Calculated properties

Within PBE, FeCoGa2 (P4/mmm) ([110] axis strained uniaxially by -3.6%) is found to have a mean density of states in a window of roughly ±0.2 eV centred on EF of 0.739 states/eV per atom, a mean Fermi speed of 2.652 10⁵ m/s, a degree of spin polarisation around EF of -55.74 % and a largest on-site spin moment of 0.601 μ_B.